GGA-PBEsol predicts that Lu7Nb8CrC16 (P-1, #2) has a density of 9.64 g/cm³, an energy above competing phases of 56 meV/atom and a states at Fermi level of 0.24 per eV per atom.